First-principles data

compound	system	theory	remark	result
AlMeCl2 adsorbed on bare Rh(111)	coverage 1.01 per nm², intact	vdW-DF2	the same calculation in r2SCAN+rVV10 missed its lab check; counts from the monomer, though the vapour can be largely dimers	adsorbate binding energy Eb (more negative = stronger binding) -1.07 eV
amorphous InGaZnO4 with a low mass density of 4.75 g cm⁻³	O atom (bonded to 1 In, 1 Ga and 1 Zn; 3.79 Å from the defect) at an O vacancy (charge 0; the missing O was bonded to 2 In, 1 Ga and 1 Zn; nearest metals Ga at 2.0 Å, Zn at 2.5 Å, In at 2.6 Å, In at 2.9 Å and Zn at 3.3 Å)	r²SCAN	such values missed their lab check; a learned potential made the glass	oxygen-17 quadrupolar coupling C_Q 5.39 MHz; EFG asymmetry parameter η 0.18
the gas-phase dissociation AlMe(AsH3) → Al(AsH3) + CH3	-	r2SCAN-D4//ωB97X-D3(BJ)	not checked against measurements	bond strength (BDE, 0 K) 2.58 eV
gaseous InCl(OH)2⁻	doublet, anion of: chlorodihydroxoindium	ωB97X-D3(BJ)	-	zero point energy (ZPE) 0.705 eV; harmonic wavenumber of the lowest-frequency vibration 94 cm-1; highest harmonic vibrational frequency 3877 cm-1
bare W(110) surface	MoO2Cl2 adsorbed on a full inhibitor layer of acetylacetone (enol) (bound by Hacac → C5H7O2* + ½ H2; 2.7 per nm²), surface cell area 1.48 nm²	r2SCAN+rVV10	not checked against measurements; it binds more strongly between the inhibitors	molecular E_ads, negative for exothermic adsorption -0.64 eV
interstitial La in a-Si:H with 10 at.% H	charge: +1, configurational average over supercells	PBEsol on r2SCAN geometries	not checked against measurements; a learned potential made the glass; a saddle is unconfirmed; a lower path may be missing; may be too low, as a lower state was found	effective migration barrier over 10 Å, measured from the lowest site 2.32 eV
the gas-phase ligand exchange Ru(C2H5)Cp(CO)2 + Al(CH3)3 → Ru(CH3)Cp(CO)2 + Al(C2H5)(CH3)2	-	r2SCAN-D4//ωB97X-D3(BJ)	not checked against measurements; a lower saddle may exist	TS enthalpy at 298 K relative to separated reactants (singlet pathway, step 1 of 2) 106.9 kJ/mol
gaseous NiCl2(OMe2)⁺	doublet, cation of: dichloro(dimethyl ether)nickel	ωB97M-V//ωB97X-D3(BJ)	a ground state's spin is unsure; spin-contaminated	Eel(quartet) − Eel(doublet) 0.09 eV
amorphous 1:3:6 indium-gallium-zinc oxide	Zn atom (neighbours O at 2.00, 2.02, 2.03, 2.10 and 2.29 Å; H at 1.79 Å; nearest metal Ga at 2.87 Å; 1.79 Å from the defect) at interstitial H (charge 0; as H on metal; nearest metals Zn at 1.8 Å, Ga at 2.8 Å, Zn at 2.9 Å, Zn at 3.0 Å and Zn at 3.2 Å)	r²SCAN	a learned potential made the glass; the structure isn't a minimum in HSE06; the isotropic part lacks core polarization; this form is never the stable one in HSE06	A_iso(⁶⁷Zn) -20.6 MHz; smallest-magnitude principal value of the ⁶⁷Zn hyperfine tensor 2.2 MHz; intermediate-magnitude principal value of the ⁶⁷Zn hyperfine tensor -28.1 MHz; ⁶⁷Zn HFC tensor principal value of greatest magnitude -35.8 MHz
a free-standing (100) film of 8 cation layers cut from tetragonal (P42/nmc) HfO2	indexed on a 3.6 × 3.6 × 5.2 Å cell, with 3 HF taken up on each face per 37 Å² cell	one-shot HSE06 on r2SCAN+rVV10 orbitals and geometries	this method missed its lab check; it may have no barrier to the lower form; sensitive to the arrangement of H; only metastable; the k-mesh can miss a band edge	IP (bulk VBM, average of both sides) 8.53 eV
organosilicate glass (SiCOH) with CH3/Si = 2/3 (Si27C18O45H54 model)	one H2 molecule	r2SCAN+rVV10	not checked against measurements; the glass is a bond-switching model	insertion energy at the most favorable site (from the gas phase, negative when bound, median across 5 cells) -0.11 eV; ZPE-corrected solution energy at the most stable site (relative to the free gas, negative if bound, median of 5 cells) -0.06 eV
a regular Si-Si bond near the interface of nitrided SiO2 on Si(001)	1.2 Å into the Si from interface 1, at a site bonded to 1 N + 3 Si	TASK	one site in one model; shallow levels aren't counted	charge state of lowest formation energy over the whole Si band gap 0.00 e